formula  space group  system  theory  result
zircon (ZrSiO$_4$)  -  boron-for-zirconium substitution  DFT-r2SCAN  nearest-neighbour B–O distance, charge state +3 1.38 Å; B displacement from the ideal lattice site, charge state +3 1.44 Å; nearest-neighbour B–O distance, charge state +2 1.38 Å; B displacement from the ideal lattice site, charge state +2 1.46 Å; nearest-neighbour B–O distance, charge state 0 1.38 Å; B displacement from the ideal lattice site, charge state 0 1.45 Å
Aurivillius-phase SrBi2Ta2O9  Cmc21  B on Sr's site  DFT-HSE06  nearest-neighbour B–O distance, charge state +1 1.36 Å; B displacement from the ideal lattice site, charge state +1 1.61 Å